Computed values

r2SCAN gives WTi2Ge3 (Amm2) a mean density of states in a window of roughly ±0.2 eV centred on E_F of 0.461 states/eV per atom.

PBEsol predicts that MnFe6 (C2/m) (ε_[010] = +1%, uniaxial) (remark: not the ground state; doubtful) has a mean density of states in a window of roughly ±0.2 eV centred on E_F of 1.567 states/eV per atom, a DOS spin polarization near E_F of -3.95 %, a maximum atom-resolved spin moment of 0.785 Bohr magnetons, an energy relative to the unstrained structure of 1.438 meV/atom and a tension-positive uniaxial stress of 4.425 GPa.

LDA gives MnFePd3Ni3 (C2/m) a mean density of states in a window of roughly ±0.2 eV centred on E_F of 0.841 states/eV per atom, a DOS spin polarization near E_F of -34.11 % and a maximum atom-resolved spin moment of 3.377 Bohr magnetons.

LDA gives 6R-tantalum disulfide (+2.4% [11-20]/[0001] shear strain) a mean density of states in a window of roughly ±0.2 eV centred on E_F of 0.595 states/eV per atom.